Calculated properties

[DFT-r2SCAN] 4H-carborundum, N-O pair (Nᵢ–Oᵢ), 4H structure, charge state +1, at the carbon site coordinated by 4 silicon atoms at 1.89 Å (remark: such values missed their lab check): initial-state C 1s core-level binding energy shift relative to the pristine crystal for an atom 1.0 Å from the defect center = 3.09 eV, initial-state C 1s core-level binding energy shift relative to the pristine crystal for an atom 2.5 Å from the defect center = 1.25 eV, average change in carbon 1s binding energy from its perfect-crystal value for 2 atoms 2.6 Å from the defect center (initial-state approximation) = 0.33 eV, initial-state C 1s core-level binding energy shift relative to the pristine crystal for an atom 3.1 Å from the defect center = 0.63 eV, initial-state C 1s core-level binding energy shift relative to the pristine crystal for an atom 3.2 Å from the defect center = 0.62 eV, initial-state C 1s core-level binding energy shift relative to the pristine crystal for an atom 3.3 Å from the defect center = 0.19 eV
[ωB97M-V/C-PCM//B3LYP-D4] Ti-O bond scission in Ti(OH)₃-OSi(OH)₃ (Ti silicate cluster model) by aqueous HF in the presence of H₃O⁺, 1 M pre-complexed etchant, +3 explicit H2O, new metal-ligand bond forms first (remark: this method missed its lab check; the change with temperature is unreliable; the metal has fewer neighbors than in many solids, so may react far more easily than its film; the metal may hold too few waters; ωB97M-V's barriers on metals are below measured ones; forms with a further bridge, which can be much lower, were left out): log10 of the pseudo-first-order Eyring rate constant per bond in s⁻¹ at 80 °C and 1 mol/L preassociated etchant = 7.5
[rev-vdW-DF2] C5H4Me adsorbate layer on the (211) facet of Rh, lateral cell area: 1.78 nm² (remark: not checked against measurements): E_f per adsorbate at 0.6 nm⁻² (average, referenced to CH₄(g) and H₂(g)) = 3.89 eV, E_f per adsorbate at 1.1 nm⁻² (average, referenced to CH₄(g) and H₂(g)) = 3.92 eV, E_f per adsorbate at 1.7 nm⁻² (average, referenced to CH₄(g) and H₂(g)) = 4.02 eV, E_f per adsorbate at 2.2 nm⁻² (average, referenced to CH₄(g) and H₂(g)) = 4.07 eV, E_f per adsorbate at 2.8 nm⁻² (average, referenced to CH₄(g) and H₂(g)) = 4.43 eV, E_f per adsorbate at 3.4 nm⁻² (average, referenced to CH₄(g) and H₂(g)) = 4.79 eV
[optB88-vdW on rev-vdW-DF2 geometries] clean molybdenum (110) surface, ordered monolayer of the phosphonic acid C18H39O3P (R-PO(OH)2 → RPO3* + H2, R = octadecyl), areal density 4.09 nm⁻², 2-molecule supercell (remark: this kind of calculation missed its lab check; such changes were mostly too negative; noisy by about 0.05 eV): coating-induced work function change = -1.48 eV
[LAK on r2SCAN geometries] amorphous In-Ga-Zn-O (In:Ga:Zn = 2:1:1), Ga atom (bonded to 4 O; 2.72 Å from the defect) at an O vacancy holding one H (charge -1; as H on metal; the missing O was bonded to 1 In and 2 Ga; nearest metals Ga at 1.9 Å, In at 2.0 Å, Ga at 2.7 Å, Zn at 3.1 Å and Zn at 3.3 Å) (remark: such values missed their lab check; a learned potential made the glass; it may ionize in a larger cell; metals trap two of the electrons, and in HSE06 such forms are almost never as stable as charge +1): C_Q(⁷¹Ga) = -19.6 MHz
[rev-vdW-DF2] (001) face of silicon (2×1 structure, rest of the surface covered with H), band of the bend of GeH bonded to Ge and two Si (2 modes per cell) at the reacting site after the step SbH3(g) → SbH2* + H* (at the two atoms of one dimer (bare Ge and bare Ge)), A_cell = 2.4 nm² (remark: the product may have lower forms): intensity-weighted band centre (harmonic) = 539 cm^-1
[r2SCAN on r2SCAN+rVV10 geometries] HfSiO₄ (amorphous), one H2O molecule, passing through a ring of 2 Hf, 5 Si and 7 O at one periodic cell's bottleneck, centred 1.82 Å from the nearest atom of the undisturbed structure, closest contact 1.77 Å between H of the gas and O of the glass (remark: not checked against measurements; a learned potential made the glass; for the intact gas, which may also react with the glass): overall permeation barrier along the optimal minimum-energy path (MEP) through the glass, referenced to the isolated gas species = 0.38 eV, activation energy for diffusion, from the most stable site to the top of the easiest path through the glass = 1.58 eV
[r2SCAN-D4//ωB97X-D3(BJ)] gaseous GeF3, name: trifluorogermyl radical (remark: not checked against measurements): VIE = 11.45 eV, adiabatic ionization potential = 10.20 eV, vertical first electron affinity = 2.80 eV, EA_adiab = 3.61 eV, anion vertical detachment energy = 4.19 eV
[ωB97M(2)//PBE0-D3(BJ)] gas-phase reaction [CdCl2]2 → 2 CdCl2 (remark: not checked against measurements): ΔH_diss at 298 K = 93.1 kJ/mol
[r2SCAN+rVV10//rev-vdW-DF2] AlPd (space group P2₁3), (210) facet, outer planes as cut: Pd/Al/Al/Pd at depths of 0.0/0.1/0.2/0.3 Å (remark: not checked against measurements): E_vac − EF = 4.44 eV
[transition-state theory on rev-vdW-DF2//r2SCAN+rVV10] amorphous SiO₂ film surface with an areal OH density of 4.1/nm², reaction [C2H5O]* + MoF6 → F* + [C2H5O]MoF5 at a full inhibitor layer of ethanol (bound by EtOH + OH* → C2H5O* + H2O; 3.4 per nm²), less one molecule per cell,, cell footprint 1.45 nm², gas pressure set to 10 Pa (remark: not checked against measurements; one patch of a glass that a learned potential made; the slab has a lower form; with estimated vibrations): lg(r_net / s⁻¹) per site, competing pathways excluded, T = 250 °C = -10.8, lg(r_net / s⁻¹) per site, competing pathways excluded, T = 400 °C = -8.6, lg(r_net / s⁻¹) per site, competing pathways excluded, T = 550 °C = -7.2
[r2SCAN+rVV10] an α-In2Se3-type monolayer of In2Se3, at -4% biaxial strain, relaxed from a polar start, fourfold metal below and sixfold above (remark: not checked against measurements; another form is lower than the polar one): valence band edge relative to the vacuum level above the top surface (at 0.12 of the distance from Γ to M) = -6.390 eV, Γ-valley conduction band edge Ec relative to the vacuum level on the upper side = -5.181 eV
[RPBE//rev-vdW-DF2] decomposition of surface-bound SiHN(CH₃)₂ to N(CH₃)₂* and SiH* on Ru/Si-terminated CsCl-type RuSi (110): activation energy from the adsorbed reactant = 1.07 eV
[HSE06 on r2SCAN geometries] a-GaZnO (Ga:Zn = 1:5), Zn atom (neighbours O at 1.87 and 1.89 Å; nearest metal Zn at 2.64 Å; 1.74 Å from the defect) with the most spin in its sphere at an O vacancy (charge +1; the missing O was bonded to 4 Zn; nearest metals Zn at 1.7 Å, Zn at 1.9 Å, Zn at 2.1 Å, Zn at 2.5 Å and Zn at 3.4 Å) (remark: not checked against measurements; a learned potential made the glass; the isotropic part lacks core polarization; this form is never the stable one in HSE06): A_iso(⁶⁷Zn) = 234 MHz, smallest-magnitude principal value of the ⁶⁷Zn hyperfine tensor = 222 MHz, principal value of A(⁶⁷Zn) with the second-largest magnitude = 227 MHz, principal ⁶⁷Zn hyperfine coupling constant of largest magnitude = 254 MHz
[transition-state theory on r2SCAN+rVV10] amorphous TiO₂ film surface with an areal OH density of 4.1/nm², reaction MoO2Br2 → MoO2Br* + Br*, cell footprint 1.46 nm², gas pressure set to 10 Pa (remark: this method missed its lab check on sticking probabilities; one patch of a glass that a learned potential made; the product can fall back, so it assumes a further step that takes 1 s; the saddle may be that of another motion; with estimated vibrations): lg(r_net / s⁻¹) per site, competing pathways excluded, T = 150 °C = -1.5, lg(r_net / s⁻¹) per site, competing pathways excluded, T = 250 °C = -3.2, lg(r_net / s⁻¹) per site, competing pathways excluded, T = 350 °C = -5.0, lg(r_net / s⁻¹) per site, competing pathways excluded, T = 450 °C = -6.2
[LAK on r2SCAN geometries] silicon-doped InP (F-43m) with a dopant concentration of 6.1×10²⁰ atoms/cm³ (3.12% of the indium replaced), neutral dopants in a periodic supercell, lattice constants fixed at the undoped r2SCAN+rVV10 values, without SOC (remark: not checked against measurements): number of conduction electrons per impurity atom = 1
[rev-vdW-DF2 on r2SCAN+rVV10 geometries] amorphous SiO_x (x = 1.75) in a supercell of composition Si₄₀O₇₀, reaction Si-O + HF → Si-F + H-O of one molecule with one Si-O bond, single reaction site picked for a low TS: breaking bond 1.63 Å, first shell of attacked Si 4 O, first shell of leaving O 2 Si, angle at leaving atom 119° (remark: barely checked against measurements; the glass is a bond-switching model; probably about 0.2 eV too low, to judge by coupled cluster on molecules; the attacked bond doesn't fully break): saddle-point energy (isolated molecule + pristine glass taken as zero) = 0.45 eV, activation energy Ea from the lowest-energy pre-reaction state at the bond = 0.69 eV
[r2SCAN molecular dynamics] pristine W(100), one impact of a neutral 15 eV He atom, incident along the normal, on a line that passes 1.46 Å from W at the top and 1.59 Å from W at the top, slab at 0 K, at the moment of the greatest force on the projectile (remark: one trajectory, not a mean): total force on the impinging particle = 33.8 eV/Å, separation between the projectile and its nearest W neighbour = 1.21 Å, depth of the projectile relative to the highest host atom (positive below, negative above) = 0.65 Å, projectile's kinetic energy = 1.40 eV
[rev-vdW-DF2] splitting of chemisorbed CH₃CHCHC into adsorbed CH₃CCHC and a hydrogen adatom on Al-terminated θ-CuAl₂(001): transition-state C–H bond length for the bond being broken = 1.66 Å, magnitude of the imaginary frequency at the transition state in the rigid-slab approximation = 871 cm^-1, q_Bader(ads) at the TS = -2.82 e, zero-point energy correction to the forward activation energy = -0.19 eV
[HSE06 (partly with r2SCAN force constants) + T-matrix] cubic diamond (carbon), substitutional Mo dopant, -1 charge state with 1 unpaired e⁻ (remark: not checked against measurements; leaves out scattering by the defect's spin or reorientation; rough, as its electronic state depends on the k-points; the force constants are rough): frequency of resonant phonon scattering = 5.4 THz
[DFT-r2SCAN] O-vacancy defect near the interface of an amorphous HfO₂ film on amorphous In₃GaZn₂O₈, 1.2 Å into the amorphous HfO2 from interface 2, total charge 0, reaction: the O vacancy + H2 → 2 H on its cations (remark: one path at one site in one model; an end point may not be fully relaxed; may include a change elsewhere in the stack; more than one step, with one saddle converged; the path dips below its start; the reactants have a lower arrangement; only H's modes are counted, with one too many at the saddle; not checked against measurements): zero-point vibrational energy (ZPVE) correction to the forward barrier height, with H = -0.118 eV, zero-point energy contribution to the forward reaction barrier for deuterium = -0.083 eV, zero-point correction to the reverse barrier with hydrogen = -0.078 eV, ΔZPE of the reverse barrier with deuterium = -0.055 eV, zero-point energy of the products minus that of the reactants, with hydrogen = -0.039 eV, ZPE correction to the reaction energy (D) = -0.028 eV
[rev-vdW-DF2] CH₂C(O)O on Ru(0001): d_min(C–Ru), adsorbate C to surface Ru = 2.19 Å, d_min(O–Ru), adsorbate O to surface Ru = 2.05 Å, C–H bond distance in the adsorbate = 1.09 Å, carbon–carbon bond length in the adsorbate = 1.46 Å, C–O bond distance in the adsorbate = 1.31 Å
[transition-state theory on HSE06-D3(BJ)//r2SCAN+rVV10] clean Si(001)-2×1, reaction SiH4(g) → SiH3* + H* (dissociative adsorption; SiH3 goes to the Ge atom and H to the Si atom) at the two atoms of one dimer (bare Si and bare Ge), 2.36 nm² cell (remark: r2SCAN+rVV10 missed its lab check on barriers): common logarithm of the rate constant in s⁻¹ for the adsorbed reactant to cross the barrier at 800 °C = 10.4, common logarithm of the rate constant in s⁻¹ for the adsorbed reactant to cross the barrier at 1000 °C = 10.7
[HSE06 on r2SCAN+rVV10 geometries] Pca2_1 Hf₀.₅Zr₀.₅O₂:(La,Ga) with 6.25% La and 6.25% Ga on the cation sublattice and 3.12% charge-compensating V_O on the O sublattice, stress-free, one Hf₁₄Zr₁₄La₂Ga₂O₆₂ SQS, most favourable unconstrained ferroelectric reversal path identified in a cell of 32 f.u. (remark: not checked against measurements; the path passes a structure below both polar states): polarisation switching barrier = 5.3 meV per formula unit
[binary-encounter-Bethe (BEB) theory on Hartree-Fock orbitals with an ωB97M-V threshold] gaseous SiCl(OMe)3, name: chlorotrimethoxysilane (remark: not checked against measurements): electron-impact total ionization cross section (TICS) at 12 eV = 0.221 Å², electron-impact total ionization cross section (TICS) at 15 eV = 1.45 Å², electron-impact total ionization cross section (TICS) at 20 eV = 4.76 Å², electron-impact total ionization cross section (TICS) at 30 eV = 10.6 Å², electron-impact total ionization cross section (TICS) at 50 eV = 16.0 Å², electron-impact total ionization cross section (TICS) at 70 eV = 17.6 Å²
[transition-state theory with Eckart tunneling on ωB97M-V//ωB97X-D3(BJ)] gas-phase reaction Si(CH3)3(NHSi(CH3)3) + HOSiH2OSiH2OH → Si(CH3)3(OSiH2OSiH2OH) + Si(CH3)3(NH2), path: proton relay through the neighboring OH; second reactant: a molecular model of a pair of neighbouring silanols; surface modeled: silica (remark: not checked against measurements; the direct proton transfer may be lower; part of the path wasn't followed, so the barrier may be higher): log10 k at 100 °C (high-pressure limit, k in cm³ molecule⁻¹ s⁻¹) = -27.0, log10 k at 200 °C (high-pressure limit, k in cm³ molecule⁻¹ s⁻¹) = -25.2, log10 k at 300 °C (high-pressure limit, k in cm³ molecule⁻¹ s⁻¹) = -24.0, log10 k at 400 °C (high-pressure limit, k in cm³ molecule⁻¹ s⁻¹) = -23.1
[RPBE//rev-vdW-DF2] CH2CNHCH adsorbed on Co(0001) (remark: the same calculation in rev-vdW-DF2 missed its lab check): reaction energy to form it from the gases CH₄, NH₃ and H₂ = 5.37 eV
[transition-state theory on r2SCAN+rVV10] H-containing amorphous SiBCN (8 at.% H, simulated as Si₂₈B₂₄N₅₄C₈H₁₀), one CO2 molecule, site: bottleneck of one cell, ring atoms: 7 Si, 4 B, 1 C, 10 N, center to nearest atom of undisturbed glass: 2.17 Å, closest contact: O–H 2.05 Å (remark: not checked against measurements; the glass is a bond-switching model; for the intact gas, which may also react with the glass; uncertain by an order of magnitude or more; a real film may be far more permeable): log10 of that cell's dilute-gas permeability in mol/(m s Pa) at 200 °C = -24.9, log10 of that cell's dilute-gas permeability in mol/(m s Pa) at 400 °C = -22.2
[DFT-r2SCAN] the (30-31) twin boundary in WC-type MoP (remark: not checked against measurements): separation energy per unit area with respect to the crystal's relaxed free surfaces = 3.06 J/m^2, work of separation of the perfect crystal along the grain boundary planes = 4.56 J/m^2
[PBE0-D3(BJ)/SMD//B3LYP-D4 with no outer waters] aqueous conversion of [MoO2(C4H4O5)(H2O)2] (distorted octahedral, singlet, ligand bound by 1 alcohol O and 1 carboxyl O, protonated at carboxyl O) to [MoO2(C4H5O5)(OH)(H2O)] (octahedral, singlet, ligand bound by 1 alcohol OH and 1 carboxyl O, protonated at carboxyl O and coordinated alcohol O), balanced by liquid water; ligand, in any protonation state: L-malate (remark: not checked against measurements): ΔG°(25 °C) = -3.7 kJ/mol
[DFT-r2SCAN] polar orthorhombic (Pca21) Hf0.5Zr0.5O2 with La on 6.25% of the cation sites and compensating vacancies on 1.56% of the O sites, (001) film at -2% biaxial strain, one quasi-random Hf15Zr15La2O63 cell, lowest unconstrained path found for polarization reversal in 32 formula units (remark: not checked against measurements): polarisation switching barrier = 30.8 meV per formula unit
[PBE0-D3(BJ)/SMD//B3LYP-D4 with no outer waters] aqueous conversion of [TeO(OH)2(H2O)] (seesaw, singlet) to [TeO(OH)2] (trigonal pyramidal, singlet), mass-balanced with liquid-phase water (remark: not checked against measurements): ΔG°(25 °C) = -7.2 kJ/mol